the aqueous species Hf(C$_{2}$H$_{4}$NO$_{2}$)(C$_{2}$H$_{5}$NO$_{2}$)(OH)(H$_{2}$O)$_{3}$²⁺ (pentagonal bipyramidal, singlet, ligand bound by 1 amine N and 2 carboxyl O, protonated at amine N; ligand, in any protonation state: glycinate) was studied in ωB97M-V/SMD//B3LYP-D4 with no outer waters, where its highest occupied molecular orbital (HOMO) energy equals -10.527 eV, its ε$_{LUMO}$ (orbital may be diffuse) equals 0.457 eV, its continuum solvation free energy ΔG$_{solv}$ equals -984.9 kJ/mol and its dipole moment about the center of mass equals 28.58 D.

[Y(C$_{2}$O$_{4}$)(OH)(H$_{2}$O)$_{5}$] dissolved in water (dodecahedral, singlet, ligand bound by 2 carboxyl O; ligand, in any protonation state: oxalate) was studied in ωB97M-V/SMD//B3LYP-D4 with no outer waters, where its highest occupied molecular orbital (HOMO) energy equals -9.652 eV, its ε$_{LUMO}$ (orbital may be diffuse) equals 0.519 eV, its continuum solvation free energy ΔG$_{solv}$ equals -344.8 kJ/mol and its molecular dipole moment equals 26.08 D.

Within ωB97M-V/SMD//B3LYP-D4 with no outer waters, the monoanion [WF$_{5}$(OH)]⁻ in water solution (octahedral structure, 2S + 1 = 2) is found to have a highest occupied molecular orbital (HOMO) energy of -8.044 eV, an ε$_{LUMO}$ (orbital may be diffuse) of -0.280 eV, a continuum solvation free energy ΔG$_{solv}$ of -218.6 kJ/mol and a dipole moment about the center of mass of 3.79 D.

Within ωB97M-V/SMD//B3LYP-D4 with no outer waters, the monoanion [Ba(C$_{3}$H$_{2}$O$_{4}$)(OH)(H$_{2}$O)$_{5}$]⁻ in water solution (distorted capped trigonal prismatic, singlet, ligand bound by 1 carboxyl O; ligand, in any protonation state: malonate) is found to have a highest occupied molecular orbital (HOMO) energy of -9.625 eV, an ε$_{LUMO}$ (orbital may be diffuse) of 0.415 eV, a continuum solvation free energy ΔG$_{solv}$ of -419.1 kJ/mol and a dipole moment about the center of mass of 15.77 D.

aqueous [WF2(OH)3(H2O)]⁻ (octahedral, triplet) was studied in ωB97M-V/SMD//B3LYP-D4 with no outer waters, where its highest occupied molecular orbital (HOMO) energy equals -6.726 eV, its ε$_{LUMO}$ (orbital may be diffuse) equals 0.799 eV, its continuum solvation free energy ΔG$_{solv}$ equals -326.1 kJ/mol and its dipole moment about the center of mass equals 6.97 D.

the [SiO$_{2}$(C$_{9}$H$_{6}$NO)(OH)]²⁻ dianion in the aqueous phase (tetrahedral, singlet, ligand bound by 1 phenolic O; ligand, in any protonation state: 8-hydroxyquinolinate) was studied in ωB97M-V/SMD//B3LYP-D4 with no outer waters, where its highest occupied molecular orbital (HOMO) energy equals -7.781 eV, its ε$_{LUMO}$ (orbital may be diffuse) equals 0.560 eV, its continuum solvation free energy ΔG$_{solv}$ equals -948.5 kJ/mol and its dipole moment about the center of mass equals 29.32 D.

Within ωB97M-V/SMD//B3LYP-D4 with no outer waters, the monoanion [WO$_{2}$(C$_{2}$HO$_{4}$)(C$_{2}$O$_{4}$)(H$_{2}$O)]⁻ in water solution (distorted octahedral, singlet, ligand bound by 3 carboxyl O, protonated at carboxyl O; ligand, in any protonation state: oxalate) is found to have a highest occupied molecular orbital (HOMO) energy of -10.355 eV, an ε$_{LUMO}$ (orbital may be diffuse) of -0.151 eV, a continuum solvation free energy ΔG$_{solv}$ of -254.3 kJ/mol and a dipole moment about the center of mass of 11.20 D.

Within ωB97M-V/SMD//B3LYP-D4 with no outer waters, aqueous [Cr(NO3)(OH)(H2O)4]⁺ (octahedral, quartet, ligand bound by 1 O; ligand, in any protonation state: nitrate) (remark: a structure keeps a stray imaginary mode) is found to have a highest occupied molecular orbital (HOMO) energy of -10.286 eV, an ε$_{LUMO}$ (orbital may be diffuse) of 0.157 eV, a continuum solvation free energy ΔG$_{solv}$ of -415.1 kJ/mol and a dipole moment about the center of mass of 18.33 D.

Within ωB97M-V/SMD//B3LYP-D4 with no outer waters, [Cr(C$_{2}$O$_{4}$)(OH)(H$_{2}$O)$_{3}$] dissolved in water (octahedral, quartet, ligand bound by 2 carboxyl O; ligand, in any protonation state: oxalate) is found to have a highest occupied molecular orbital (HOMO) energy of -9.904 eV, an ε$_{LUMO}$ (orbital may be diffuse) of 0.585 eV, a continuum solvation free energy ΔG$_{solv}$ of -257.2 kJ/mol and a molecular dipole moment of 20.63 D.

Within ωB97M-V/SMD//B3LYP-D4 with no outer waters, [Pt(C$_{2}$H$_{3}$O$_{2}$)(OH)(H$_{2}$O)$_{2}$] dissolved in water (square planar, singlet, ligand bound by 1 carboxyl O; ligand, in any protonation state: acetate) is found to have a highest occupied molecular orbital (HOMO) energy of -8.840 eV, an ε$_{LUMO}$ (orbital may be diffuse) of 0.680 eV, a continuum solvation free energy ΔG$_{solv}$ of -99.2 kJ/mol and a molecular dipole moment of 3.63 D.

[Ce(HPO$_{4}$)(H$_{2}$PO$_{4}$)(H$_{2}$O)$_{4}$] dissolved in water (distorted pentagonal bipyramidal, doublet, ligand bound by 3 phosphoryl O, protonated at phosphoryl O ×3; ligand, in any protonation state: phosphate) was studied in ωB97M-V/SMD//B3LYP-D4 with no outer waters, where its highest occupied molecular orbital (HOMO) energy equals -8.870 eV, its ε$_{LUMO}$ (orbital may be diffuse) equals 0.354 eV, its continuum solvation free energy ΔG$_{solv}$ equals -520.2 kJ/mol and its molecular dipole moment equals 39.32 D.

aqueous [TiO(C2H6O2)(H2O)3]²⁺ (distorted octahedral, singlet, ligand bound by 2 alcohol OH, protonated at coordinated alcohol O ×2; ligand, in any protonation state: ethylene glycol) was studied in ωB97M-V/SMD//B3LYP-D4 with no outer waters, where its highest occupied molecular orbital (HOMO) energy equals -11.397 eV, its ε$_{LUMO}$ (orbital may be diffuse) equals -0.139 eV, its continuum solvation free energy ΔG$_{solv}$ equals -929.2 kJ/mol and its dipole moment about the center of mass equals 8.93 D.

Within ωB97M-V/SMD//B3LYP-D4 with no outer waters, the aqueous species Cd(C$_{3}$H$_{4}$N$_{2}$)$_{2}$(H$_{2}$O)$_{4}$²⁺ (octahedral, singlet, ligand bound by 2 ring N, protonated at ring N ×2; ligand, in any protonation state: pyrazole) is found to have a highest occupied molecular orbital (HOMO) energy of -9.864 eV, an ε$_{LUMO}$ (orbital may be diffuse) of 0.358 eV, a continuum solvation free energy ΔG$_{solv}$ of -770.9 kJ/mol and a dipole moment about the center of mass of 12.08 D.

[Pb(C$_{2}$HO$_{4}$)(H$_{2}$O)$_{2}$]+ (solvent: water) (distorted seesaw, singlet, ligand bound by 2 carboxyl O, protonated at carboxyl O; ligand, in any protonation state: oxalate) was studied in ωB97M-V/SMD//B3LYP-D4 with no outer waters, where its highest occupied molecular orbital (HOMO) energy equals -10.495 eV, its ε$_{LUMO}$ (orbital may be diffuse) equals 0.271 eV, its continuum solvation free energy ΔG$_{solv}$ equals -393.8 kJ/mol and its dipole moment about the center of mass equals 10.98 D.

the aqueous species Co(C$_{3}$H$_{4}$N$_{2}$)$_{3}$(H$_{2}$O)$_{3}$²⁺ (octahedral, quartet, ligand bound by 3 ring N, protonated at ring N ×3; ligand, in any protonation state: imidazole) was studied in ωB97M-V/SMD//B3LYP-D4 with no outer waters, where its highest occupied molecular orbital (HOMO) energy equals -9.176 eV, its ε$_{LUMO}$ (orbital may be diffuse) equals 0.549 eV, its continuum solvation free energy ΔG$_{solv}$ equals -694.4 kJ/mol and its dipole moment about the center of mass equals 7.72 D.

Within ωB97M-V/SMD//B3LYP-D4 with no outer waters, aqueous [Co(C9H6NO)(H2O)4]⁺ (octahedral, quartet, ligand bound by 1 phenolic O and 1 ring N; ligand, in any protonation state: 8-hydroxyquinolinate) is found to have a highest occupied molecular orbital (HOMO) energy of -7.650 eV, an ε$_{LUMO}$ (orbital may be diffuse) of 0.246 eV, a continuum solvation free energy ΔG$_{solv}$ of -315.2 kJ/mol and a dipole moment about the center of mass of 13.47 D.

[Sb(H$_{2}$PO$_{4}$)$_{2}$(OH)(H$_{2}$O)] dissolved in water (seesaw, singlet, ligand bound by 2 phosphoryl O, protonated at phosphoryl O ×4; ligand, in any protonation state: phosphate) was studied in ωB97M-V/SMD//B3LYP-D4 with no outer waters, where its highest occupied molecular orbital (HOMO) energy equals -10.649 eV, its ε$_{LUMO}$ (orbital may be diffuse) equals 0.463 eV, its continuum solvation free energy ΔG$_{solv}$ equals -273.3 kJ/mol and its molecular dipole moment equals 25.66 D.